Calculations on a freestanding (110)-oriented monoclinic HfO₂ (P21/c) thin film with a thickness of 8 cation layers (38 Å² surface cell, 5 H₂O added to each of the top and bottom faces) with one-shot HSE06 on r²SCAN+rVV10 orbitals and geometries (remark: not checked against measurements; some molecules are loosely bound and turn easily; sensitive to the arrangement of H; the k-mesh can miss a band edge) yield an electron affinity (from the bulk band edge, mean of both faces) of 1.67 eV. With r²SCAN+rVV10, we obtain for a freestanding (101)-oriented Hf₀.₅Zr₀.₅O₂ thin film 8 cation layers thick, cut from the ferroelectric orthorhombic Pca2_1 phase (polar axis c, Hf and Zr in alternate planes, at -1.5% biaxial strain, with 1 × (OH⁻ added on the positive face and H⁺ added on the negative face) per 36 Å² cell) (remark: not checked against measurements; sensitive to the arrangement of H; the k-mesh can miss a band edge) an electron affinity (from the bulk band edge, polarization's positive face) of 1.75 eV and an electron affinity (from the bulk band edge, polarization's negative face) of 1.71 eV. With r²SCAN+rVV10, we obtain for a free-standing (100) film of 6 cation layers cut from antipolar orthorhombic (Pbca) ZrO2 (indexed on a 10.1 × 5.3 × 5.1 Å cell, with 2 NH3 taken up on each face per 27 Å² cell) (remark: not checked against measurements; the lowest empty level may be a vacuum state; sensitive to the arrangement of H; the k-mesh can miss a band edge) an electron affinity (mean of both faces) of 0.46 eV and a theoretical band gap (counting any surface states) of 4.20 eV. Calculations on the 4-cation-layer brookite TiO₂(210) slab in vacuum (hkl relative to a 9.2 Å × 5.4 Å × 5.1 Å cell, unpassivated) with one-shot HSE06 on r²SCAN+rVV10 orbitals and geometries (remark: not checked against measurements; one-shot gaps come out too wide in this compound; the k-mesh can miss a band edge) yield an electron affinity (mean of both faces) of 4.00 eV and a theoretical band gap (counting any surface states) of 4.26 eV. With HSE06 on r²SCAN+rVV10 geometries, we obtain for a free-standing (100) film of 5 cation layers cut from rock salt (Fm-3m) ZnO (bare) (remark: not checked against measurements; the k-mesh can miss a band edge) an electron affinity (from the bulk band edge, mean of both faces) of 3.19 eV.